r2SCAN gives an O atom (bonded to 1 In and 2 Zn at 1.91 to 2.09 Å) in amorphous In-Ga-Zn-O (In:Ga:Zn = 1:1:2) (quenched sample no. 3, free of defects) (remark: such values missed their lab check; a learned potential made the glass) an oxygen-17 quadrupolar coupling C_Q of 4.51 MHz and an electric-field-gradient (EFG) asymmetry η of 0.15.
HSE06 on r²SCAN geometries predicts that an O atom (bonded to 2 In and 1 Ga; 3.61 Å from the defect) at interstitial H (charge -1; as a hydroxyl; nearest metals Ga at 2.2 Å, Zn at 2.4 Å, In at 2.7 Å, Ga at 2.8 Å and Zn at 2.9 Å) in underdense amorphous InGaZnO4 of density 5.53 g/cm³ (remark: such values missed their lab check; a learned potential made the glass; metals trap two of the electrons, and in HSE06 such forms are almost never as stable as charge +1; includes a lasting rearrangement of the glass) has an oxygen-17 quadrupolar coupling C_Q of 6.27 MHz.